DFT results

NbNiSi (F-43m, No. 216), Ta_Nb, 1 of 8 replaced / GGA-PBEsol / unit-cell edge length a: 5.614 Å / average bond length at the dopant site (4 nearest neighbors): 2.395 Å / ΔV/V (per-atom volumes): -0.040 %
PbAs2O6 (P-31m, No. 162) / LAK / calculated electronic band gap: 3.21 eV
(101) L10 NiPt surface (P4/mmm, No. 123), 4.3 Å thick film / GGA-PBE / average nearest-neighbor distance ⟨dNN⟩: 2.595 Å / film thickness measured between the outermost atomic centers: 2.175 Å / minimum nearest-neighbour distance: 2.595 Å
In5N2As3 (Cm, No. 8), Hg_In (site 2 of 5), 1 of 15 replaced / GGA-PBEsol / unit-cell edge length a: 6.836 Å / unit-cell parameter b: 3.947 Å / cell parameter along the c axis: 16.93 Å / average bond length at the dopant site (4 nearest neighbors): 2.541 Å / ΔV/V (per-atom volumes): -0.004 %
TiNbAlC (P-3m1, No. 164), Hf_Nb, 1 of 8 replaced / r²SCAN / unit-cell edge length a: 3.088 Å / cell parameter along the c axis: 13.89 Å / average bond length at the dopant site (3 nearest neighbors): 2.223 Å / ΔV/V (per-atom volumes): 0.785 %
MoSiC2 (P63mc), Ga substituting for Si, 1 in 8 / r²SCAN / DOS within ~0.4 eV of EF: 0.397 states/eV per atom
Cs3KCl4 (Pm-3m, No. 221) / GGA-PBE / incompressibility: 13 GPa
Sr2NiTeO6 (I4/m, No. 87), Lu_Sr, 1 of 6 replaced / r²SCAN (remark: not the ground state) / total spin magnetic moment of the cell: 5.094 μ_B / highest spin magnetic moment among all atomic sites: 1.575 μ_B
ZrN (P6_3/mmc, No. 194), P_N, with 5.56% phosphorus / LDA / DOS within ~0.4 eV of EF: 0.278 states/eV per atom
InAlSeTe (P3m1, No. 156), 2D sheet, 3-layer slab / PBE0@PBE (remark: doubtful) / valence band maximum below the vacuum level: 6.17 eV
(11-20) ilmenite-type LiAsO3 surface (R-3, No. 148), 9.6 Å thick film / revPBE+D3(BJ) / valence band maximum below the vacuum level: 7.39 eV
Ga3Al5Sb2As6 (Cm, No. 8) / GGA-PBE / directional harmonic mean hole mass ⟨1/mh*⟩⁻¹: 0.125 m_0 / formation energy referenced to the Cm phases of Ga3Al5Sb8 and Ga3Al5As8: 16.96 meV/atom